1. NbTaLu2O8 in P2: DFT (PBE) energy of formation -3.26 eV per atom
2. D019 GaTi3: r2SCAN meta-GGA (remark: doubtful: it includes the strain energy of another functional's geometry) energy of formation -0.35 eV per atom
3. SnInAg2 in P4/mmm: AM05 (remark: doubtful: it includes the strain energy of another functional's geometry) energy of formation 0.03 eV per atom
4. V2Mo2Se3Te5 in Pm, atomically thin sheet, 1 monolayer: PBE+D3(BJ) energy of formation -0.31 eV per atom
5. Sn3Si in P3m1: DFT (PBE) energy of formation 0.15 eV per atom
6. CaAl2PbSi in P3m1: DFT-LDA (remark: doubtful: it includes the strain energy of another functional's geometry) energy of formation -0.20 eV per atom
7. MoSeTe in P63mc, atomically thin sheet, 1 monolayer: PBE+D3(BJ) energy of formation -0.34 eV per atom
8. ZnLi2Cl4 in Fd-3m: DFT (PBEsol) energy of formation -1.59 eV per atom